DFT results

r2SCAN gives AgMoTaW in Pm, #6 a volume of 16.6 Å³/atom.
r2SCAN gives Al3N8Sc4Y in R3m, #160 a hole mass (harmonic mean over directions) of 0.445 m_e.
PBEsol gives LiCo2GaO4 in I-42m a formation energy of -1.30 eV/atom.
PET-OMat-S (machine-learned potential) gives MoNbRhTa in P4mm, #99 a lowest optical phonon at the zone centre (negative if imaginary) of 104.3 cm⁻¹.
r2SCAN+D3(BJ) predicts that MgBiSbF8 in Cm has a highest zone-centre vibration of the computed cell of 544.9 cm⁻¹.
HSE06 gives δ′-niobium(III) nitride in P63/mmc, #194 (uniaxial strain ε = -0.8% along [0001]) a lowest optical phonon at the zone centre (negative if imaginary) of 186.0 cm⁻¹.
Hartree-Fock predicts that F2TeTh in Pmmn, #59 (uniaxial strain ε = -2.4% along [001]) (remark: without LO-TO splitting) has a highest zone-center phonon frequency of 390 cm-1.
PBEsol predicts that ordered Mg0.25Cd0.75S in P-43m, #215 has a lowest optical phonon at the zone centre (negative if imaginary) of 48.21 cm⁻¹, a mean lattice thermal conductivity at 300 K of 9.851 W/(m K) and a mean lattice thermal conductivity at 300 K with a single isotope of each element of 10.28 W/(m K).
PBEsol gives AsF6Rh in R-3, #148 a lowest optical phonon at the zone centre (negative if imaginary) of 126.2 cm⁻¹, a mean electronic relative permittivity of 5.064 and a long-wavelength refractive index (mean over directions) of 2.250.
rMGGAC predicts that Au3Ca2Si in R-3m, #166 has a density of states within about 0.2 eV of the Fermi level of 0.360 states/eV per atom.
PET-OMat-S (machine-learned potential) gives AgNi5 in Cmmm, #65 a highest zone-centre vibration of the computed cell of 281.0 cm⁻¹.
DD-r2SCANH gives AlCd2LiO4 in I-42m, #121 a calculated band gap of 4.11 eV.